DFT results

[PBE0-D3(BJ)//ωB97X-D3(BJ)] the gas-phase dissociation CF3CHFCHF2 → CHF2CFCF3 + H, parent molecule: 1,1,1,2,3,3-hexafluoropropane (remark: not checked against measurements): bond dissociation energy (BDE) at 0 K = 4.09 eV
[r²SCAN-D4//ωB97X-D3(BJ)] gas-phase SnH₂Cl₂ fragmenting into SnHCl₂ and atomic hydrogen (remark: not checked against measurements): bond dissociation energy (BDE) at 0 K = 2.88 eV
[B2GP-PLYP-D3(BJ)//ωB97X-D3(BJ)] cleavage of the B(SH)₂–SH bond in gas-phase B(SH)₃ (remark: not checked against measurements): bond dissociation energy (BDE) at 0 K = 4.25 eV
[ωB97M-V//ωB97X-D3(BJ)] gas-phase dissociation SiMe3(OCH2CF3) → SiMe3 + OCH2CF3 (remark: not checked against measurements): bond dissociation energy (BDE) at 0 K = 5.21 eV
[B2GP-PLYP-D3(BJ)//ωB97X-D3(BJ)] the gas-phase dissociation MoCp(NH2)2 → MoCp(NH2) + NH2 (remark: not checked against measurements; a ground state's spin is unsure): bond dissociation energy (BDE) at 0 K = 3.10 eV
[B2GP-PLYP-D3(BJ)//ωB97X-D3(BJ)] gas-phase dissociation FeMe → Fe + CH3 (remark: not checked against measurements; spin-contaminated): bond dissociation energy (BDE) at 0 K = 1.46 eV
[PBE0-D3(BJ)//ωB97X-D3(BJ)] gas-phase dissociation Hf(OMe)4(NHMe2) → Hf(OMe)3(NHMe2) + OCH3 (remark: not checked against measurements): bond dissociation energy (BDE) at 0 K = 4.89 eV
[B2GP-PLYP-D3(BJ)//ωB97X-D3(BJ)] gas-phase dissociation BEt2Cl → BEt2 + Cl (remark: not checked against measurements): bond dissociation energy (BDE) at 0 K = 5.29 eV